First-principles data

* distorted cubic TaN(100) without adsorbates, surface Ta atom (bonded to 5 N and H, and to C of the adsorbate; 0.6 Å below the adsorbate-free surface's top heavy atom; one of 2 alike) beside intact adsorbed AlEt3, coverage = 0.65/nm2: r2SCAN ΔSCF on r2SCAN+rVV10 geometries (remark: its lab check passed, but had no case like this; the thin slab distorts; the surface is metastable, as it has a lower form; the slab is probably too thin, so it may be 0.4 eV off; its calibration, in a metal, may not carry over) core-level Ta 4f7/2 binding energy (from the Fermi level, calibrated to one measured line) 23.87 eV
* adsorbate-free Ta(110), surface Ta atom (bonded to 10 Ta, and to 2 Cl and Mo of the adsorbate; 0.2 Å above the adsorbate-free surface's top heavy atom; one of 2 alike) beside reacted MoCl5 (split into Mo (on Ta) and 5 × Cl (on Ta)), coverage = 0.81/nm2: PBEsol ΔSCF on r2SCAN+rVV10 geometries (remark: its lab check passed, but had no case like this; other products may be lower) core-level Ta 4f7/2 binding energy (from the Fermi level, calibrated to one measured line) 22.36 eV, core-level Ta 4f7/2 binding-energy shift (relative to the substrate's own line) 0.80 eV